{"formula": "NbMo5N3", "sg": "P3m1", "xc": "r2SCAN", "volume [A^3/atom]": 12.2}
{"formula": "As4CdGe2Mg", "sg": "P1, triclinic", "xc": "r2SCAN+D3(BJ)", "remark": "doubtful: it includes the strain energy of another functional's geometry", "formation energy [eV per atom]": -0.24}
{"formula": "AgAlHg2S2Se2", "sg": "P1, triclinic", "xc": "HSE06", "remark": "doubtful: it includes the strain energy of another functional's geometry", "formation energy [eV per atom]": -0.54}
{"formula": "Cr11Si5", "sg": "Pm-3m", "xc": "MACE-MPA-0 (machine-learned potential)", "volume [A^3/atom]": 11.4}
{"formula": "Ti2Co3NiSi4", "sg": "C222", "xc": "SevenNet-l3i5 (machine-learned potential)", "volume [A^3/atom]": 12.8}
{"formula": "CaCoFeGe2", "sg": "I-4m2, tetragonal", "xc": "PET-OMat-S (machine-learned potential)", "polycrystalline shear modulus in the Voigt-Reuss-Hill approximation [GPa]": 53.40, "VRH Young's modulus [GPa]": 133.8, "elastic constant C11 [GPa]": 174.6, "elastic constant C12 [GPa]": 39.55, "elastic constant C13 [GPa]": 64.20, "elastic constant C33 [GPa]": 128.5}
{"formula": "Sc4AsSb2Bi", "sg": "P2/m", "xc": "HSE06", "remark": "doubtful: it includes the strain energy of another functional's geometry", "formation energy [eV per atom]": -1.14}
{"formula": "RhCo2Ni", "sg": "Pmm2", "case": "+0.75% biaxial strain in the (001) plane", "xc": "LDA", "density of states within about 0.2 eV of the Fermi energy [states/eV per atom]": 1.143, "average band velocity magnitude at EF [10⁵ m/s]": 2.644, "spin polarization around the Fermi energy [%]": -29.95, "largest local spin magnetic moment μ_spin [μ_B]": 1.628}